{"compound": "freestanding Hf0.5Zr0.5O2 membrane with (111) faces and 5 cation layers, derived from the monoclinic P21/c polymorph", "system": "alternating Hf and Zr planes, 3 H2O adsorbed per 49 Å² cell on each surface", "method": "r2SCAN on r2SCAN+rVV10 geometries", "remark": "the same calculation in r2SCAN+rVV10 missed its lab check", "surface energy (mean of both faces, relative to the crystal and free H2O at 0 K) [J/m²]": 0.04, "energy change from the bare film (per H2O taken up, negative if favorable) [eV]": -1.402}
{"compound": "slab model of the orthorhombic Pca21 ZrO2 (010) surface (free-standing, 6 cation layers)", "system": "polarization along c, NH substituted for O on both surfaces, 2 per surface per 27 Å² cell", "method": "HSE06 on r2SCAN+rVV10 geometries", "remark": "not checked against measurements", "surface energy (mean of both faces, relative to the crystal and free NH3 and H2O at 0 K) [J/m²]": 2.75, "energy relative to the bulk monoclinic (P21/c) phase and free NH3 and H2O at 0 K [meV per cation]": 829.3, "energy of the crystal that it was cut from relative to the bulk monoclinic (P21/c) phase [meV per cation]": 62.7, "energy change from the bare film (per O replaced by NH, taking up NH3 and giving off H2O, negative if favorable) [eV]": 0.839}